{"formula": "single iridium solute atom on a substitutional site 0.3 Å below the (10-11) surface of ruthenium", "xc": "r2SCAN+rVV10 on rescaled rev-vdW-DF2 geometries", "remark": "the same calculation in rev-vdW-DF2 missed its lab check on pure metals", "substitutional energy of Ir at the Ru site (μ_Ir and μ_Ru from the pure solids) [eV]": -0.44, "segregation energy E_seg with respect to the same type of site at a depth of 4.4 Å (negative if this site is favoured) [eV]": -0.20}
{"formula": "substitutional P on the Ni site in amorphous Ni50Zr50", "case": "averaged over sites", "xc": "r2SCAN meta-GGA", "remark": "not checked against measurements; a learned potential made the glass; only 2 sites gave a value", "substitution energy relative to bulk P and bulk Ni [eV]": -2.19}
{"formula": "Zn in place of one Sc atom in the top plane of the Sc-terminated ScSi(010) surface", "case": "axes c < a < b", "xc": "r2SCAN+rVV10 on rescaled rev-vdW-DF2 geometries", "remark": "the same calculation in rev-vdW-DF2 missed its lab check on pure metals", "substitutional energy of Zn at the Sc site (μ_Zn and μ_Sc from the pure solids) [eV]": 2.17, "segregation energy E_seg with respect to the same type of site at a depth of 4.8 Å (negative if this site is favoured) [eV]": -0.74}
{"formula": "substitutional Zn on the Zr site in amorphous ZrB2", "case": "averaged over sites", "xc": "PBEsol on r2SCAN geometries", "remark": "not checked against measurements; a learned potential made the glass", "substitution energy relative to bulk Zn and bulk Zr [eV]": 2.70}
{"formula": "Ag substituting for one Ti atom at a depth of 0.2 Å in Si/Ti-terminated Ti5Si3(0001)", "xc": "rev-vdW-DF2", "remark": "this method missed its lab check on pure metals", "substitutional energy of Ag at the Ti site (μ_Ag and μ_Ti from the pure solids) [eV]": 0.54}
{"formula": "substitutional H atom in the topmost atomic layer of the stepped Mo(321) surface", "case": "side-of-vacancy site for H, vacancy formation energy included", "xc": "r2SCAN+rVV10 on rescaled rev-vdW-DF2 geometries", "remark": "the same calculation in rev-vdW-DF2 missed its lab check on pure metals", "replacement energy of Mo by H, with ½ H2(g) as the H source and solid Mo as the Mo reservoir [eV]": -0.39, "segregation energy E_seg with respect to the same type of site at a depth of 4.0 Å (negative if this site is favoured) [eV]": -3.09}
{"formula": "substitutional Rh atom in the top layer of Ta(110)", "xc": "rev-vdW-DF2", "remark": "this method missed its lab check on pure metals", "substitutional energy of Rh at the Ta site (μ_Rh and μ_Ta from the pure solids) [eV]": -1.38, "segregation energy E_seg with respect to the same type of site at a depth of 4.6 Å (negative if this site is favoured) [eV]": -0.01}
{"formula": "substitutional Na on the Cu site in amorphous Cu50Zr50", "case": "averaged over sites", "xc": "PBEsol on r2SCAN geometries", "remark": "not checked against measurements; a learned potential made the glass", "substitution energy relative to bulk Na and bulk Cu [eV]": 2.61}
{"formula": "Co/Si-terminated CoSi2(110) with one Si atom in the outermost plane replaced by Ta", "xc": "RPBE on rescaled rev-vdW-DF2 geometries", "remark": "the same calculation in rev-vdW-DF2 missed its lab check on pure metals", "substitutional energy of Ta at the Si site (μ_Ta and μ_Si from the pure solids) [eV]": 1.01, "segregation energy E_seg with respect to the same type of site at a depth of 3.8 Å (negative if this site is favoured) [eV]": 0.55}
{"formula": "Mg in place of one Si atom 5.3 Å below the Si-terminated ZrSi2(021) surface", "case": "axes c < a < b", "xc": "BEEF-vdW on rescaled rev-vdW-DF2 geometries", "remark": "the same calculation in rev-vdW-DF2 missed its lab check on pure metals", "substitutional energy of Mg at the Si site (μ_Mg and μ_Si from the pure solids) [eV]": 1.21}
{"formula": "single scandium solute atom on a substitutional site 3.7 Å below the (100) surface of rhodium", "xc": "BEEF-vdW on rescaled rev-vdW-DF2 geometries", "remark": "the same calculation in rev-vdW-DF2 missed its lab check on pure metals", "substitutional energy of Sc at the Rh site (μ_Sc and μ_Rh from the pure solids) [eV]": -2.00}
{"formula": "Pt_Al in NiAl(100) (Al termination, depth 2.9 Å)", "xc": "BEEF-vdW on rescaled rev-vdW-DF2 geometries", "remark": "the same calculation in rev-vdW-DF2 missed its lab check on pure metals; the clean slab may be magnetic", "substitutional energy of Pt at the Al site (μ_Pt and μ_Al from the pure solids) [eV]": 0.15}
{"formula": "substitutional Si on the Zr site in amorphous ZrB2", "case": "averaged over sites", "xc": "PBEsol on r2SCAN geometries", "remark": "not checked against measurements; a learned potential made the glass", "substitution energy relative to bulk Si and bulk Zr [eV]": 2.85}
{"formula": "Nb_Si in the outermost plane of the mixed Si/Ti-terminated C54-TiSi2(131) surface", "case": "axes chosen so that a < b < c", "xc": "rev-vdW-DF2", "remark": "this method missed its lab check on pure metals", "substitutional energy of Nb at the Si site (μ_Nb and μ_Si from the pure solids) [eV]": 1.44, "segregation energy E_seg with respect to the same type of site at a depth of 4.6 Å (negative if this site is favoured) [eV]": -0.01}
{"formula": "single iridium solute atom on a substitutional site 4.5 Å below the (0001) surface of titanium", "xc": "r2SCAN+rVV10 on rescaled rev-vdW-DF2 geometries", "remark": "the same calculation in rev-vdW-DF2 missed its lab check on pure metals; magnetic, but relaxed without spin", "substitutional energy of Ir at the Ti site (μ_Ir and μ_Ti from the pure solids) [eV]": -1.55}
{"formula": "Co at one N site 4.3 Å deep in the TiN(100) slab", "xc": "RPBE on rescaled rev-vdW-DF2 geometries", "remark": "the same calculation in rev-vdW-DF2 missed its lab check on pure metals; a lower state may have been missed; a lower magnetic state may have been missed", "substitution energy (Co taken from ferromagnetic solid Co, N returned to gaseous NH3 minus 3/2 H2) [eV]": 4.26}
{"formula": "Br in place of one Si atom in the top plane of the Si/Ti-terminated TiSi(210) surface", "case": "axes b < c < a, Br relaxes off the site", "xc": "r2SCAN+rVV10 on rescaled rev-vdW-DF2 geometries", "remark": "the same calculation in rev-vdW-DF2 missed its lab check on pure metals", "substitution energy of Br for Si (Br referenced to gas-phase HBr minus ½ H2, Si to solid Si) [eV]": -0.56, "segregation energy E_seg with respect to the same type of site at a depth of 5.0 Å (negative if this site is favoured) [eV]": -3.83}
{"formula": "N-terminated ε-TaN(10-11) with Mg in place of one N atom 0.8 Å below the surface", "case": "structural relaxation displaces magnesium from the site", "xc": "rev-vdW-DF2", "remark": "this method missed its lab check on pure metals", "Mg-for-N substitution energy vs. solid Mg (Mg source) and NH3(g) less 3/2 H2 (N sink) [eV]": 1.27}
{"formula": "Sb in place of one Ni atom 2.0 Å below the ferromagnetic Ni(111) surface", "xc": "RPBE on rescaled rev-vdW-DF2 geometries", "remark": "the same calculation in rev-vdW-DF2 missed its lab check on pure metals", "E_sub (Sb from SbH3(g) − 3/2 H2(g), Ni to FM bulk Ni) [eV]": -0.96, "segregation energy E_seg with respect to the same type of site at a depth of 4.0 Å (negative if this site is favoured) [eV]": 0.02}
{"formula": "one Sb_Si substitutional defect at 4.5 Å depth under the h-MoSi2(10-11) surface with Si termination", "xc": "RPBE on rescaled rev-vdW-DF2 geometries", "remark": "the same calculation in rev-vdW-DF2 missed its lab check on pure metals", "formation energy of substitutional Sb at the Si site relative to SbH3(g) − 3/2 H2(g) and Si(s) [eV]": 1.18}
{"formula": "Ga on W's site in amorphous W39Si23N38", "case": "mean over sites", "xc": "r2SCAN meta-GGA", "remark": "not checked against measurements; a learned potential made the glass", "substitution energy relative to bulk Ga and bulk W [eV]": 0.41}
{"formula": "Sc_Si in NiSi2(111) (Si termination, depth 1.4 Å)", "xc": "rev-vdW-DF2", "remark": "this method missed its lab check on pure metals", "substitutional energy of Sc at the Si site (μ_Sc and μ_Si from the pure solids) [eV]": 0.01, "segregation energy E_seg with respect to the same type of site at a depth of 4.6 Å (negative if this site is favoured) [eV]": 0.66}
{"formula": "substitutional Ir atom in the top layer of Pd(111)", "xc": "RPBE on rescaled rev-vdW-DF2 geometries", "remark": "the same calculation in rev-vdW-DF2 missed its lab check on pure metals", "substitutional energy of Ir at the Pd site (μ_Ir and μ_Pd from the pure solids) [eV]": 0.87, "segregation energy E_seg with respect to the same type of site at a depth of 4.5 Å (negative if this site is favoured) [eV]": 0.44}